otherwise H-terminated Ge(001)-(2×1), reaction SiHCl3(g) → SiHCl2* + Cl* (dissociative adsorption; SiHCl2 goes to the Ge atom and Cl to the Sn atom) at the two atoms of one dimer (bare Ge and bare Sn), slab model with a 2.56 nm² lateral cell | RPBE//r2SCAN+rVV10 (remark: r2SCAN+rVV10 missed its lab check on barriers) | activation barrier (from the adsorbed state): 0.59 eV | transition-state energy (relative to the separated reactants): 0.85 eV | reverse barrier: 1.31 eV | overall barrier (largest rise from any state to a later one): 0.85 eV
sinoite (Si2N2O), vanadium substitutional on silicon, total magnetic moment 2 μB for q = -1 and 3 μB for q = -2 | HSE (remark: such energies were too low in their lab check) | vertical photoionization energy (electron release from charge -2): 1.46 eV | vertical emission energy if radiative (hole capture at charge -2): 5.14 eV
hydroxylated m-HfO2(-111) with 2.3 terminal and 2.3 bridging OH groups per nm², band of the C-C stretch of CH3 bonded to C (one mode per cell) at the reacting site after the step O-H* + ZnEt2 → O-ZnEt* + C2H6, computational cell 1.3 nm² in area | rev-vdW-DF2 (remark: such values missed their lab check in r2SCAN+rVV10; the product may have lower forms) | harmonic wavenumber: 979 cm-1
cleavage of the Si–O bond by aqueous F⁻ in the SiF3-OSiH3 cluster model of SiO2, no further explicit solvent waters, etchant at 1 M, associative pathway | LC-ωPBE-D3(BJ)/SMD//B3LYP-D4 (remark: this method missed its lab check; no saddle was found, so a constrained structure stands in for it; with so few waters the separated reactants lie too high, so the etchant seems too reactive) | Gibbs energy of the second transition state relative to the separated reactants (Si-O breaks, 25 °C): 46.6 kJ/mol
aqueous-phase reaction of OH⁻ with Ge(GeH3)(OH)2-GeH3 (Ge cluster model) that breaks the Ge-Ge bond, no further explicit solvent waters, etchant at 1 M, associative pathway | r2SCAN-D4/SMD//B3LYP-D4 (remark: this method missed its lab check; with so few waters the separated reactants lie too high, so the etchant seems too reactive) | Gibbs energy of the reactant complex relative to the separated reactants (25 °C): -37.1 kJ/mol | Gibbs energy of the first transition state relative to the separated reactants (Ge-O forms and H transfer, 25 °C): -0.3 kJ/mol | Gibbs energy of the first intermediate relative to the separated reactants (adduct, 25 °C): -24.0 kJ/mol | Gibbs energy of the second transition state relative to the separated reactants (Ge-Ge breaks, 25 °C): -9.5 kJ/mol | Gibbs energy of the second intermediate relative to the separated reactants (with the bond broken and a new group on the center, 25 °C): -16.3 kJ/mol | Gibbs energy of the third transition state relative to the separated reactants (H transfer, 25 °C): 5.6 kJ/mol
hexagonal Ti in P6_3/mmc, no. 194, substrate-free layer, 0.45 nm thick, parallel to the (10-11) plane, 4-atomic-layer slab, Ti-terminated on both sides with an unrelaxed first interlayer spacing of 0.37 Å | PBEsol on rescaled r2SCAN geometries (remark: not checked against measurements) | excess energy over the bulk crystal (0 K): 0.900 eV/atom | excess energy per nominal surface area (0 K): 1.90 J/m²
isolated AlN(0001) slab of 7 cation planes built from the P6_3mc wurtzite phase, 2×2 supercell, 3 × (OH⁻ on the +P face, H⁺ on the −P face), 1 Ga_Al per 33 Å² cell in the outermost +P cation layer | one-shot HSE06 on r2SCAN+rVV10 orbitals and geometries (remark: the same calculation in r2SCAN+rVV10 missed its lab check) | segregation energy from the film's middle (negative if favorable): 0.052 eV per Ga
HCOOH* dissociation to HCOO* + H* on Cl/Mo(321) with 7.2 Cl atoms/nm², slab area 1.11 × 10⁻¹⁴ cm² per cell | r2SCAN+rVV10//rev-vdW-DF2 (remark: not checked against measurements; the layer rearranges into a higher form than its reference, and a lower one may exist) | reaction energy (each species adsorbed separately): -0.79 eV
orthorhombic (Pca2_1) ZrO2(001) ferroelectric capacitor with W(110) electrodes at zero bias, 8 cation planes thick, bcc W strained to fit the film, abrupt single-domain model, polarization counted from cubic fluorite, with 1/2 O removed and 1/2 F added for each outermost cation at its top interface, polarized away from the top interface | TASK on r2SCAN+rVV10 geometries (remark: the same calculation in HSE06 missed its lab check) | electron barrier (interface that the polarization points away from): 1.70 eV | electron barrier (interface that the polarization points toward): 2.25 eV | hole barrier (interface that the polarization points away from): 3.43 eV | hole barrier (interface that the polarization points toward): 2.87 eV
amorphous In-Zn oxide (In:Zn = 2:1), O atom (bonded to 1 In and 3 Zn; 3.54 Å from the defect) at interstitial H (charge +1; as a hydroxyl; nearest metals In at 2.6 Å, Zn at 2.6 Å, In at 2.7 Å, In at 2.7 Å and In at 3.0 Å) | r²SCAN (remark: not checked against measurements; a learned potential made the glass; includes a lasting rearrangement of the glass; without the cell's charged background, about 0.2 eV higher per unit of positive charge; with the core hole its sign may differ) | initial-state O 1s binding-energy shift (relative to its element's mean in the defect-free film): 0.29 eV | initial-state O 1s binding-energy shift (relative to the same atom without the defect): -0.01 eV
wurtzite ZnO in P6_3mc, no. 186, pair made of a silver substitutional on zinc and a sodium substitutional on zinc, charge -1, spin 1/2, about Cs symmetry, nucleus: O with 2 Zn at 1.92 Å, 1 Ag at 2.02 Å and 1 Na at 2.25 Å, 2.02 Å from the atom with the most spin | HSE (remark: sensitive to the k-mesh) | isotropic ¹⁷O hyperfine coupling a: -36.3 MHz | axial ¹⁷O hyperfine coupling b (A∥ = a + 2b): -46.3 MHz | quadrupole coupling eQVzz/h of ¹⁷O: -5.84 MHz | field-gradient asymmetry η: 0.85 | net spin on the atom (in its Voronoi cell): 0.285 electrons | net s spin on the atom (in its PAW sphere): 0.007 electrons
entrance-channel complex of the gas-phase RuCl4 + CH3 → RuCl3 + CH3Cl abstraction, doublet state | ωB97X-D3(BJ) (remark: a ground state's spin is unsure) | entropy at 298 K and 1 bar relative to the separated reactants: -141.5 J/(mol K)
individual Ge adatom on the Ru(0001) slab with all fcc sites occupied by H atoms | transition-state theory on RPBE (remark: the same calculation in r2SCAN+rVV10 missed its lab check on barriers; the prefactor is assumed, and may be tenfold off) | rate per path of hopping in the easiest direction (25 °C): 0.0020 s⁻¹ | rate per path of hopping in the easiest direction (100 °C): 3.2 s⁻¹ | rate per path of hopping in the easiest direction (250 °C): 16000 s⁻¹ | rate per path of hopping in the easiest direction (400 °C): 1.9e+06 s⁻¹
a-In–Ga–Zn–O with cation ratio In:Ga:Zn = 1:3:6, O atom (bonded to 1 Ga and 3 Zn; 3.25 Å from the defect) at interstitial H (charge -1; as H on metal; nearest metals Zn at 1.7 Å, Zn at 1.7 Å, Zn at 3.1 Å, Zn at 3.1 Å and Zn at 3.3 Å) | LAK on r2SCAN geometries (remark: such values missed their lab check; a learned potential made the glass; usually not the lowest form at this charge) | quadrupole coupling C_Q of ¹⁷O: 3.06 MHz
interstitial H near the interface of SiO2 on relaxed Si0.75Ge0.25(001), depth 0.2 Å in Si0.75Ge0.25 (interface 1), 2-fold Si coordination for q = +1, 1-fold for q = -1 | HSE (remark: one site in one model; its depth differs with its charge) | net spin moment (charge state -1): 0.00 μB | length of the H atom's shortest bond, to Si (charge state -1): 1.816 Å | intrinsic atomic orbital (IAO) charge of the H atom (charge state -1): -0.28 e
isolated Bi adatom at the A-type step (square microfacet) of Co(0001) | RPBE | distance to the nearest Co atom (at the step's foot): 2.73 Å | Bader charge (at the step's foot): 0.09 e | magnitude of its Hirshfeld spin moment (at the step's foot): 0.13 μB
reaction OH* → H* + O* on Si-terminated IrSi(011) (axes b < a < c) precovered with 15.3 Si per nm², slab area 1.57 × 10⁻¹⁴ cm² per cell | rev-vdW-DF2 (remark: this method missed its lab check on clean surfaces' barriers; the surface itself rearranges; the barrier may be too high, as the path starts above the reactants' lowest state; the layer is metastable) | reverse activation barrier from the separately adsorbed products: 1.67 eV
cubic Y2O3 in Ia-3, no. 206, pair made of a fluorine substitutional on oxygen and the yttrium vacancy, charge -1, spin 1/2, on the Y site with 6 O at a mean 2.28 Å, about C1 symmetry, nucleus: Y with 6 O at 2.23 to 2.32 Å, 2.3 Å from the atom with the most spin | PBEsol on HSE06 geometries (remark: this charge is never the stable one) | net spin on the atom (in its Voronoi cell): -0.007 electrons
Ga vacancy near the interface between Al2SiO5 and GaN(0001), GaN side of interface 1, the Ga-face (0001) of GaN facing Al2SiO5, 6.1 Å in, 4 N neighbours | HSE (remark: one site in one model; the defect moves or rebonds away from this site) | net spin moment (charge state +4): 1 μB | shortest distance across the vacancy, N-N (charge state +4): 1.26 Å | largest Hirshfeld spin of one atom, on N (charge state +4): 0.76 μB
gas-phase dissociation Si(NH2)(NMe2)2 → Si(NH2)(NMe2) + NMe2 | CCSD(T)//ωB97X-D3(BJ) (remark: not checked against measurements) | bond dissociation energy at 0 K: 1.85 eV
a-In–Ga–Zn–O with cation ratio In:Ga:Zn = 2:1:3, Ga atom (bonded to 4 O; 3.18 Å from the defect) at an O vacancy (charge +2; the missing O was bonded to 1 Ga and 3 Zn; nearest metals Zn at 2.2 Å, Ga at 2.2 Å, Zn at 2.2 Å, Zn at 2.6 Å and Ga at 3.2 Å) | LAK on r2SCAN geometries (remark: such values missed their lab check; a learned potential made the glass; includes a lasting rearrangement of the glass) | quadrupole coupling C_Q of ⁷¹Ga: 21.0 MHz
In-Ga-O in the amorphous phase (In:Ga at. ratio 2:1), In atom (bonded to 6 O; 3.61 Å from the defect) at an O vacancy holding one H (charge +1; as H on metal; the missing O was bonded to 4 In; nearest metals In at 2.0 Å, In at 2.3 Å, In at 2.4 Å, In at 2.5 Å and In at 3.3 Å) | HSE06 on r2SCAN geometries (remark: such values missed their lab check, which had only other elements; a learned potential made the glass; includes a lasting rearrangement of the glass) | quadrupole coupling C_Q of ¹¹⁵In: -164 MHz
O vacancy with added S near the amorphous HfO2/amorphous InGaZnO4 interface, depth in a-HfO2 = 5.7 Å, relative to interface 1 | HSE (remark: one site in one model; a metastable level; the passivant doesn't stay bonded at the defect; includes a wider rearrangement of the stack; its depth differs with its charge; this method missed its lab check) | transition level above valence band of amorphous InGaZnO4 (+5/+4): 2.24 eV
GeSe2 with an amorphous structure, reaction Se-Se + H2 → Se-H + H-Se of one molecule with one Se-Se bond, at one 2.35 Å bond picked as typical, with the attacked Se bonded to 1 Se and 1 Ge, and the leaving Se to 1 Se and 1 Ge at an angle of 94° to the bond, with the molecule beside it, before it reacts | r2SCAN+rVV10 (remark: a learned potential made the glass) | Bader charge of the attacked Se: -0.22 e | Bader charge of the leaving Se: -0.21 e | Bader charge of the molecule's attacking H: 0.01 e | Bader charge of the transferred H: -0.03 e
surface reaction in which adsorbed Ir(hfac) on Ir(100) yields Ir(CF3C(O)CC(CF3)O)* and H*, hfac: hexafluoroacetylacetonate | RPBE//rev-vdW-DF2 | activation barrier from the adsorbed reactant: 0.74 eV
diffusion of the pair of substitutional Mn and a vacancy on Al sites along the Σ5 (210)[001] symmetric tilt grain boundary in L12 Al3Sc | GGA-PBEsol (remark: not checked against measurements) | migration barrier (along [001]): 0.94 eV | migration barrier (along [1-20]): 1.67 eV | migration barrier in the easiest direction minus the bulk's: -0.26 eV | migration barrier in the easiest direction minus the bulk's, plus the segregation energy: -1.85 eV
initially bare tetragonal SrTiO3(001), TiO2-ended, after replacing 5.0 O per nm² by S, reaction O(surface) + 1/2 S2(g) → S(surface) + 1/2 O2(g), periodic surface cell, 1.21 nm² in area | rev-vdW-DF2//r2SCAN+rVV10 (remark: not checked against measurements; a rebuilt layer, which a real surface needn't reach) | mean reaction energy (from zero up to this coverage): 1.67 eV
O vacancy in the interfacial region between an amorphous Al2O3 film and the ZnO(11-20) substrate, distance to interface 2 = 0.8 Å, in a-Al2O3, nearest neighbors 2 × Al, 1 × Zn | TASK (remark: one site in one model; shallow levels aren't counted; includes a wider rearrangement of the stack; a lower structure may be missing) | stable charge with the Fermi level at the VBM of ZnO: 2 e | stable charge with the Fermi level at the CBM of ZnO: 0.00 e
B1 MgO, cobalt substitutional on magnesium, charge +2, spin 1/2, about D3d symmetry, nucleus: Mg with 6 O at 2.07 to 2.13 Å, 2.99 Å from the atom with the most spin, mean of 12 alike | DD-PBE0 on HSE06 geometries (remark: the sign means little, as η is near 1) | quadrupole coupling eQVzz/h of ²⁵Mg: 2.01 MHz
RhH(CO)4 adsorbed on Rh(111) precovered with 9.9 H per nm², 1.01 nm² cell | r2SCAN+rVV10//rev-vdW-DF2 (remark: the same calculation in rev-vdW-DF2 missed its lab check on clean surfaces; an adsorbed state may be short-lived; it may split as it lands; the slab's lower magnetic state isn't used) | adsorption energy (negative if bound): -3.98 eV
amorphous As2Se3, reaction Se-Se + H2 → Se-H + H-Se of one molecule with one Se-Se bond, at one 2.37 Å bond picked for a low transition state, with the attacked Se bonded to 1 Se and 1 As, and the leaving Se to 1 Se and 1 As at an angle of 86° to the bond | rev-vdW-DF2 on r2SCAN+rVV10 geometries (remark: not checked against measurements; a learned potential made the glass) | energy of the molecule beside the bond before it reacts (relative to the free gas and the empty glass): 0.06 eV
H-terminated Si(110) surface, one H atop each top Si atom, after I substitution of 2.4 H nm⁻², removal of one surface atom as SiI2(g), periodic surface cell, 1.25 nm² in area | HSE06//r2SCAN+rVV10 (remark: not checked against measurements; an upper bound) | removal energy (at the easiest site found, with any ligands taken from the surface): 5.18 eV